{"compound": "Lu3NiGa2InGe2", "space_group": "Amm2", "method": "r2SCAN meta-GGA", "density of states within about 0.4 eV of the Fermi level [states/eV per atom]": 0.395, "energy of mixing from Lu3NiGa2Ge3 and Lu3NiGa2In3 in the P-62m structure [meV/atom]": 8.784}
{"compound": "ordered HfSe1.25Te0.75", "space_group": "No. 6", "system": "2D slab, 1-layer", "method": "r2SCAN+D3(BJ)", "formation energy [eV/atom]": -1.24}
{"compound": "YWN3", "space_group": "R3c", "method": "HSE06 hybrid DFT", "calculated widest gap near the Fermi level [eV]": 2.509, "calculated gap between filled and empty levels [eV]": 2.509}
{"compound": "La2Ag3GaAl4", "space_group": "No. 115", "system": "neutral Al-site vacancy (V_Al) (site 3 of 3), 30-atom simulation cell", "method": "DFT (PBEsol)", "density of states within about 0.4 eV of the Fermi level [states/eV per atom]": 0.568}
{"compound": "In7P4As3", "space_group": "P1", "method": "BLYP", "calculated gap between filled and empty levels [eV]": 0.044}
{"compound": "CaRhBi2", "space_group": "P4/nmm", "method": "DFT (PBEsol)", "density of states within about 0.2 eV of the Fermi level [states/eV per atom]": 0.681}
{"compound": "Rb2K4SbBi", "space_group": "No. 187", "system": "Sr substituting for Rb (Sr_Rb) (next to 3 Bi and 6 K), doped with 25% strontium", "method": "r2SCAN meta-GGA", "lattice constant a [Å]": 6.204, "lattice constant c [Å]": 11.01, "mean distance from the doped site to its 9 nearest neighbours [Å]": 3.957, "change in volume per atom [%]": -1.927}
{"compound": "ZrCoSi", "space_group": "Pnma", "system": "(010) surface, 5.7 Å film", "method": "HSE06 hybrid DFT", "density of states within about 0.2 eV of the Fermi level [states/eV per atom]": 0.415}
{"compound": "TaW4Mo", "space_group": "No. 164", "system": "neutral W-site vacancy (V_W) (next to 3 Ta and 5 W), 36-atom simulation cell", "method": "DFT (PBEsol)", "density of states within about 0.4 eV of the Fermi level [states/eV per atom]": 0.488}
{"compound": "CsRbHCl", "space_group": "No. 160", "system": "(11-20) surface, 9.1 Å thick layer", "method": "r2SCAN+D3(BJ)", "ionization energy [eV]": 3.76}
{"compound": "CaGa4O7", "space_group": "No. 15", "method": "r2SCAN meta-GGA", "lattice constant a [Å]": 13.11, "lattice constant b [Å]": 9.119, "lattice constant c [Å]": 5.617, "β of the conventional cell [°]": 104.8}
{"compound": "BeCd3Te4", "space_group": "I-42m", "system": "(100) surface, 15.7 Å film", "method": "DFT (PBEsol)", "ionization energy [eV]": 5.46}
{"compound": "ordered Mg0.5Zn0.5Se", "space_group": "No. 1", "system": "In substituting for Zn (In_Zn) (site 2 of 3), site fraction 1/6", "method": "LAK", "remark": "doubtful", "net spin moment of the cell [μB]": 0.333, "largest spin moment on one atom [μB]": 0.090}
{"compound": "Co3Ni2Al5", "space_group": "No. 123", "system": "(110) surface, 8.0 Å thick layer", "method": "EAM (force field)", "surface energy [J/m2]": 2.49}
{"compound": "LaNiO3", "space_group": "No. 167", "method": "PBEsol+DMFT", "largest lasting moment of a d shell in the paramagnet [μB]": 0.541, "largest instantaneous moment of a d shell [μB]": 1.343}
{"compound": "In3Al3P2Sb4", "space_group": "No. 1", "method": "DFT-LDA", "calculated gap between filled and empty levels [eV]": 0.056}